DFT results

At the r²SCAN level, Mo₂OsIrN (space group Pmma) shows a modulus of elasticity in shear of 206 GPa and a Young's modulus of 519 GPa.
At the r²SCAN level, CaSc₄O₆ (space group C2/m) shows a modulus of elasticity in shear of 96 GPa and a Young's modulus of 243 GPa.
According to r²SCAN, Ba₂Mg₁₇ (space group R3̄m) has a modulus of elasticity in shear of 22 GPa and a Young's modulus of 55 GPa.
At the r²SCAN+rVV10 level, RbTlLaYSe₄ (space group P2/m) shows a modulus of elasticity in shear of 24 GPa and a Young's modulus of 60 GPa.
According to r²SCAN, Pt₂Si₃ (space group Pnma) has a modulus of elasticity in shear of 81 GPa and a Young's modulus of 209 GPa.
According to r²SCAN+rVV10, Sr₄SiTeS (space group I2₁2₁2₁) has a modulus of elasticity in shear of 19 GPa and a Young's modulus of 48 GPa.
At the r²SCAN level, YSc2Si2 (space group I4/mmm) shows a modulus of elasticity in shear of 50 GPa and a Young's modulus of 125 GPa.
At the r²SCAN level, ordered Sr₀.₂₅Ca₀.₇₅CuN (space group P4̄2m) shows a modulus of elasticity in shear of 50 GPa and a Young's modulus of 128 GPa.
According to r²SCAN, Pt3B (space group Cm) has a modulus of elasticity in shear of 50 GPa and a Young's modulus of 140 GPa.
According to r²SCAN, Ti₄Mn₃Fe₃Ni₂ (space group P6̄m2) has a modulus of elasticity in shear of 79 GPa and a Young's modulus of 194 GPa.
According to r²SCAN+U, IrVO₄ (space group Cmcm) has a modulus of elasticity in shear of 52 GPa and a Young's modulus of 135 GPa.
At the r²SCAN level, Ca₂LaMg₂Ge₂O₈(AsO₄) (space group I4₁/acd) shows a modulus of elasticity in shear of 68 GPa and a Young's modulus of 174 GPa.